First-principles data

[r2SCAN] BeCaSi2O6 (C2/c): energy offset between the first and second valence bands = 0.00 eV
[r2SCAN+rVV10] NHS2O4Cl2 (P21/c): energy offset between the first and second valence bands = 0.00 eV
[r2SCAN+rVV10] Tl2GeCl4 (I4/mmm): energy offset between the first and second valence bands = 2.66 eV
[r2SCAN] Cs2Al2O3F2 (C2/m): energy offset between the first and second valence bands = 0.10 eV